| Formula | Symmetry | Method | Result |
|---|---|---|---|
| W4Co4B2AsP | Pm | PBEsol | density 13.46 g/cm^3; average nearest-neighbor distance ⟨d_NN⟩ 2.231 Å; lattice parameter along the a axis 5.917 Å; lattice parameter b 3.402 Å; unit cell dimension c 6.734 Å; ∠(a, c) of the conventional cell 90.17 deg |
| TiHf3O8 | C222, #21 | PBEsol | density 7.480 g/cm^3; average nearest-neighbor distance ⟨d_NN⟩ 1.999 Å; lattice parameter along the a axis 5.541 Å; lattice parameter b 10.28 Å; unit cell dimension c 5.547 Å; average distance from Ti to its 6 nearest neighbors 1.977 Å |
| HfSeS | P2/m | PBE+D3(BJ) | density 6.951 g/cm^3; average nearest-neighbor distance ⟨d_NN⟩ 2.584 Å; average distance from S to its 3 nearest neighbors 2.547 Å; average distance from Se to its 3 nearest neighbors 2.664 Å |
| WMoPbBaO8 | I-4, #82 | r²SCAN | density 6.545 g/cm^3; average nearest-neighbor distance ⟨d_NN⟩ 1.935 Å; lattice parameter along the a axis 5.559 Å; unit cell dimension c 12.35 Å; average distance from Pb to its 8 nearest neighbors 2.669 Å; average distance from Ba to its 8 nearest neighbors 2.724 Å |
| Ta2LiNaO6 | R3, #146 | PBEsol | density 6.745 g/cm^3; average nearest-neighbor distance ⟨d_NN⟩ 1.986 Å; lattice parameter along the a axis 5.284 Å; unit cell dimension c 14.90 Å; average distance from Ta to its 3 nearest neighbors 1.920 Å |
| Ga2LiNaCs4Cl12 | R3m, #160 | PBEsol | density 3.494 g/cm^3; average nearest-neighbor distance ⟨d_NN⟩ 2.644 Å; lattice parameter along the a axis 7.183 Å; unit cell dimension c 35.94 Å; average distance from Li to its 6 nearest neighbors 2.567 Å; average distance from Na to its 6 nearest neighbors 2.701 Å |
| Al3In3AsPSb4 | Cm, #8 | PBE | density 4.658 g/cm^3; average nearest-neighbor distance ⟨d_NN⟩ 2.635 Å; lattice parameter along the a axis 19.16 Å; lattice parameter b 4.405 Å; unit cell dimension c 8.859 Å; ∠(a, c) of the conventional cell 103.9 deg |
| In2Al2Sb3As | Cmm2, #35 | PBEsol | density 4.986 g/cm^3; average nearest-neighbor distance ⟨d_NN⟩ 2.616 Å; lattice parameter along the a axis 8.784 Å; lattice parameter b 8.818 Å; unit cell dimension c 6.224 Å; average distance from In to its 4 nearest neighbors 2.760 Å |
| Al2PSb | Pmm2 | PBEsol | density 3.502 g/cm^3; average nearest-neighbor distance ⟨d_NN⟩ 2.461 Å; lattice parameter along the a axis 4.108 Å; lattice parameter b 12.45 Å; unit cell dimension c 5.749 Å; average distance from P to its 4 nearest neighbors 2.416 Å |
| HfTiSn2S8 | C2/m | PBE | density 4.284 g/cm^3; average nearest-neighbor distance ⟨d_NN⟩ 2.511 Å; lattice parameter along the a axis 12.56 Å; lattice parameter b 7.416 Å; unit cell dimension c 7.166 Å; ∠(a, c) of the conventional cell 123.2 deg |
| PbSnGe2Se3S | Cm, #8 | rVV10 | density 5.807 g/cm^3; average nearest-neighbor distance ⟨d_NN⟩ 2.640 Å; lattice parameter along the a axis 9.068 Å; lattice parameter b 8.146 Å; unit cell dimension c 12.31 Å; ∠(a, c) of the conventional cell 111.4 deg |
| AlIn3Cd2O8 | R-3m, #166 | PBEsol | density 6.592 g/cm^3; average nearest-neighbor distance ⟨d_NN⟩ 2.063 Å; lattice parameter along the a axis 6.425 Å; unit cell dimension c 15.31 Å; average distance from Cd to its 4 nearest neighbors 2.192 Å |
| PbCdRh2Ge2 | Cm, #8 | PBE | density 9.923 g/cm^3; average nearest-neighbor distance ⟨d_NN⟩ 2.680 Å; lattice parameter along the a axis 8.889 Å; lattice parameter b 5.680 Å; unit cell dimension c 6.203 Å; ∠(a, c) of the conventional cell 134.2 deg |
| Al3InP4 | P-43m | PBEsol | density 3.076 g/cm^3; average nearest-neighbor distance ⟨d_NN⟩ 2.395 Å; lattice parameter along the a axis 5.567 Å; average distance from Al to its 4 nearest neighbors 2.378 Å; average distance from In to its 4 nearest neighbors 2.514 Å |
| In2BP3 | Imm2, #44 | PBEsol | density 4.644 g/cm^3; average nearest-neighbor distance ⟨d_NN⟩ 2.174 Å; average distance from P to the nearest atom 2.023 Å |
| Zn4PdAg3 | R-3m, #166 | PBEsol | density 9.582 g/cm^3; average nearest-neighbor distance ⟨d_NN⟩ 2.706 Å; lattice parameter along the a axis 5.665 Å; unit cell dimension c 12.94 Å; average distance from Ag to its 12 nearest neighbors 2.769 Å; average distance from Pd to its 12 nearest neighbors 2.769 Å |
| Mo3WTe5Se3 | Pm, #6 | r2SCAN+rVV10 | density 7.729 g/cm^3; average nearest-neighbor distance ⟨d_NN⟩ 2.614 Å; lattice parameter along the a axis 5.969 Å; lattice parameter b 3.453 Å; unit cell dimension c 14.04 Å; ∠(a, c) of the conventional cell 90.84 deg |
| ZrHf3Si4Se4 | I4mm, #107 | PBEsol | density 8.199 g/cm^3; average nearest-neighbor distance ⟨d_NN⟩ 2.653 Å; lattice parameter along the a axis 5.028 Å; unit cell dimension c 16.90 Å; average distance from Zr to its 9 nearest neighbors 2.798 Å; average distance from Hf to its 9 nearest neighbors 2.791 Å |
| Hf2ZnMgO6 | R3, #146 | r²SCAN | density 7.936 g/cm^3; lattice parameter along the a axis 5.258 Å; unit cell dimension c 14.23 Å; average distance from Zn to its 3 nearest neighbors 2.011 Å; average distance from Mg to its 3 nearest neighbors 2.028 Å |
| Ga4P3N | P-43m, #215 | PBE | density 4.377 g/cm^3; average nearest-neighbor distance ⟨d_NN⟩ 2.185 Å; average distance from N to its 4 nearest neighbors 2.083 Å; average distance from P to its 4 nearest neighbors 2.356 Å |
| CdZn3Cu4Ag4 | Pmm2, #25 | PBEsol | density 8.849 g/cm^3; average nearest-neighbor distance ⟨d_NN⟩ 2.582 Å; lattice parameter along the a axis 4.855 Å; lattice parameter b 5.458 Å; unit cell dimension c 7.042 Å; average distance from Cd to its 16 nearest neighbors 3.047 Å |
| GaAl6BAs8 | P3m1, #156 | PBEsol | density 4.028 g/cm^3; average nearest-neighbor distance ⟨d_NN⟩ 2.380 Å; lattice parameter along the a axis 3.925 Å; unit cell dimension c 26.02 Å; average distance from Ga to its 4 nearest neighbors 2.431 Å; average distance from B to its 4 nearest neighbors 2.291 Å |
| Ga2In2SbP3 | R3m, #160 | PBE | density 4.684 g/cm^3; average nearest-neighbor distance ⟨d_NN⟩ 2.509 Å; lattice parameter along the a axis 4.159 Å; unit cell dimension c 41.46 Å; average distance from P to its 4 nearest neighbors 2.517 Å; average distance from Sb to its 4 nearest neighbors 2.728 Å |
| Al2InN3 | R3, #146 | PBE | density 4.740 g/cm^3; average nearest-neighbor distance ⟨d_NN⟩ 1.943 Å; lattice parameter along the a axis 5.665 Å; unit cell dimension c 15.94 Å; average distance from In to its 4 nearest neighbors 2.134 Å |
| SnSiO4 | Cc | PBE | density 2.712 g/cm^3; average nearest-neighbor distance ⟨d_NN⟩ 1.739 Å; lattice parameter along the a axis 12.25 Å; lattice parameter b 9.001 Å; unit cell dimension c 5.123 Å; ∠(a, c) of the conventional cell 113.9 deg |
| WTaGe2Si2 | Cm, #8 | r²SCAN | density 10.63 g/cm^3; average nearest-neighbor distance ⟨d_NN⟩ 2.664 Å; lattice parameter along the a axis 8.781 Å; lattice parameter b 3.290 Å; unit cell dimension c 12.83 Å; ∠(a, c) of the conventional cell 107.3 deg |
| NbTaNaKO6 | Pmmm, #47 | PBEsol | density 5.744 g/cm^3; average nearest-neighbor distance ⟨d_NN⟩ 2.146 Å; lattice parameter along the a axis 3.966 Å; lattice parameter b 5.610 Å; unit cell dimension c 5.612 Å; average distance from K to its 12 nearest neighbors 2.813 Å |
| TeMoO6 | P4/mmm | LDA | density 4.982 g/cm^3; average nearest-neighbor distance ⟨d_NN⟩ 1.876 Å; lattice parameter along the a axis 5.320 Å; unit cell dimension c 3.764 Å; average distance from Te to its 5 nearest neighbors 1.886 Å |
| HgCdTe2 | P-4m2, #115 | PBE | density 6.447 g/cm^3; average nearest-neighbor distance ⟨d_NN⟩ 2.872 Å; average distance from Cd to its 4 nearest neighbors 2.869 Å; average distance from Hg to its 4 nearest neighbors 2.881 Å |
| ZrHfSi2O8 | I-4m2, #119 | PBEsol | density 5.796 g/cm^3; average nearest-neighbor distance ⟨d_NN⟩ 1.713 Å; lattice parameter along the a axis 6.599 Å; unit cell dimension c 5.972 Å; average distance from Hf to its 8 nearest neighbors 2.185 Å; average distance from Zr to its 8 nearest neighbors 2.194 Å |
| Be2MgPN | C2/m, #12 | PBEsol | density 2.707 g/cm^3; average nearest-neighbor distance ⟨d_NN⟩ 1.954 Å; lattice parameter along the a axis 12.25 Å; lattice parameter b 3.294 Å; unit cell dimension c 5.763 Å; ∠(a, c) of the conventional cell 112.9 deg |
| ZrHfSrBaO6 | C2/c, #15 | r²SCAN | density 6.889 g/cm^3; average nearest-neighbor distance ⟨d_NN⟩ 2.208 Å; lattice parameter along the a axis 8.270 Å; lattice parameter b 8.327 Å; unit cell dimension c 8.269 Å; ∠(a, c) of the conventional cell 90.00 deg |